At the r2SCAN meta-GGA level, the (001) surface of wolframite-type InVO4 (P2/c) (7.4 Å film) shows an average distance from each atom to its closest neighbor of 1.823 angstrom, a geometric slab thickness excluding atomic radii of 6.664 angstrom and a min. internuclear distance of 1.675 angstrom.
According to rev-vdW-DF2, ordered Hf$_{0.5}$Zr$_{0.25}$Ti$_{0.25}$S$_{2}$ (No. 6) (remark: doubtful) has an electron effective mass of 0.70 m_e.
According to HSE06 hybrid DFT, the (101) surface of Y3Ge2 (P4/mbm) (7.3 Å film) has a computed band gap of 0.00 eV.
According to r2SCAN meta-GGA, CaCrNiAs2 (I-4m2) (remark: doubtful) has a DOS near E$_{F}$ (about ±0.4 eV) of 0.375 states/eV per atom, a spin polarization near the Fermi level of 64.15 % and a largest atomic spin magnetic moment of 2.742 μB.